HSE06 hybrid DFT gives the (P_Si + B_Si) complex in beta-silicon nitride (P63/m) (charge +1, spin 1/2, about C1 symmetry, nucleus: P with 4 N at 1.65 to 1.67 Å, part of the defect, 4.1 Å from the atom with the most spin) (remark: the isotropic part lacks core polarization) an eigenvalue of A(³¹P) closest to zero of -3.46 MHz, a ³¹P A-tensor principal component of second-largest magnitude of -4.34 MHz and a largest-magnitude principal value of the ³¹P hyperfine tensor of -4.71 MHz.
HSE06 hybrid DFT gives the (V_P + V_Ga) complex in zinc-blende gallium phosphide (charge +2, spin 1, about Cs symmetry, nucleus: P with 4 Ga at 2.36 to 2.37 Å, 3.87 Å from the atom with the most spin) (remark: the isotropic part lacks core polarization) an eigenvalue of A(³¹P) closest to zero of 7.88 MHz, a ³¹P A-tensor principal component of second-largest magnitude of 8.25 MHz and a largest-magnitude principal value of the ³¹P hyperfine tensor of 30.8 MHz.
HSE06 hybrid DFT predicts that P on C's site next to a vacancy of C in 4H-SiC (P63mc) (4H polytype, charge 0, spin 1/2, on the hexagonal site of C and the quasi-cubic site of C, about Cs symmetry, nucleus: P with 4 Si at 2.14 to 2.26 Å, part of the defect, 3.4 Å from the atom with the most spin) (remark: this charge is never the stable one; the isotropic part lacks core polarization) has an eigenvalue of A(³¹P) closest to zero of -25.5 MHz, a ³¹P A-tensor principal component of second-largest magnitude of -25.7 MHz and a largest-magnitude principal value of the ³¹P hyperfine tensor of -29.6 MHz.
HSE06 hybrid DFT predicts that the (O_i + P_Si) complex in alpha-quartz silica (charge 0, spin 1/2, about C2 symmetry, nucleus: P with 5 O at 1.57 to 1.65 Å, part of the defect, 1.57 Å from the atom with the most spin) (remark: the isotropic part lacks core polarization) has an eigenvalue of A(³¹P) closest to zero of -107 MHz, a ³¹P A-tensor principal component of second-largest magnitude of -108 MHz and a largest-magnitude principal value of the ³¹P hyperfine tensor of -112 MHz.